Simulation summary

formula; symmetry; theory; result
monoclinic K4BaGe3O9; C2; DFT-r2SCAN; "mh* at 6° from [101] 18 mₑ; hole eff. mass (b direction) 36 mₑ"
monoclinic Gd5O4(TeO3)2Cl3; C2/m; DFT-r2SCAN; hole eff. mass (b direction) 0.81 mₑ
Ga2(HPO3)3; P63/m; DFT-r2SCAN; "valence-band hole effective mass within the ab plane 35 mₑ; c-axis hole effective mass 2.9 mₑ"
BaSrCaWO6; P-1; DFT-r2SCAN; "mh* at 23° from [110] 5.4 mₑ; mh* at 18° from [10−1] 7.1 mₑ; mh* at 11° from [1−10] 15 mₑ"
monoclinic Rb2Pb3Cl8; C2/m; r2SCAN+rVV10; "hole effective mass at 6° from the c axis 5.5 mₑ; hole eff. mass (b direction) 5.9 mₑ; hole effective mass mh* at 6° from the (100) normal 12 mₑ"
Rb4MgBr6; R-3c; r2SCAN+rVV10; "valence-band hole effective mass within the ab plane 16 mₑ; c-axis hole effective mass 34 mₑ"
orthorhombic Pr2Ti3O8Cl2; Pbcn; DFT-r2SCAN; "effective hole mass parallel to a 1.1 mₑ; c-axis hole effective mass 2.8 mₑ; hole eff. mass (b direction) 12 mₑ"
trigonal RbNaHfCl6; P-31c; r2SCAN+rVV10; "valence-band hole effective mass within the ab plane 26 mₑ; c-axis hole effective mass 25 mₑ"
triclinic CsS3; P-1; r2SCAN+rVV10; "mh* at 19° from [1−11] 1.6 mₑ; mh* at 18° from [111] 3.5 mₑ; mh* at 34° from [10−1] 6.2 mₑ"
tetragonal K8ZnTl10; P4/nnc; DFT-r2SCAN; "valence-band hole effective mass within the ab plane 1.1 mₑ; c-axis hole effective mass 0.84 mₑ"
tetragonal RaSr2F6; I4/mmm; DFT-r2SCAN; "valence-band hole effective mass within the ab plane 4.0 mₑ; c-axis hole effective mass 9.2 mₑ"
monoclinic C14H14Cl2N4Zn; P2_1; r2SCAN+rVV10; "hole eff. mass (b direction) 6.0 mₑ; hole effective mass mh* at 9° from the (100) normal 6.6 mₑ; hole effective mass at 9° from the c axis 12 mₑ"
CmTe2O5Br; I4/mmm; r2SCAN+rVV10; "valence-band hole effective mass within the ab plane 1.2 mₑ; c-axis hole effective mass 3.6 mₑ"
rhombohedral Pb4GaSb3O13; R3m; DFT-r2SCAN; "valence-band hole effective mass within the ab plane 2.8 mₑ; c-axis hole effective mass 7.3 mₑ"
rhombohedral Li2MgHgI6; R3; r2SCAN+rVV10; "valence-band hole effective mass within the ab plane 3.4 mₑ; c-axis hole effective mass 0.51 mₑ"
orthorhombic Sr2YAlCr2O7; Ima2; r2SCAN+U; "effective hole mass parallel to a 0.78 mₑ; hole eff. mass (b direction) 12 mₑ; c-axis hole effective mass 12 mₑ"